Simulation summary

When Cu2SrO3 (Cmmm, #65) (u: 8.4, double counting: following, kelvin: 600) is calculated with PBEsol+DMFT at 600 K with U = 8.4 eV, the magnetic ions' share of the states at the poorer edge of the gap by DMFT, taken as 0 if there is no gap or a wide band sets it is 67 %.